Computed values

[PBEsol] Au4SiGeO6 in P1: median energy of optical transitions = 5.113 eV, energy of mixing ΔE_mix (reference states: Au2GeO3 and Au2SiO3, both in space group Cc) = 2.594 meV atom⁻¹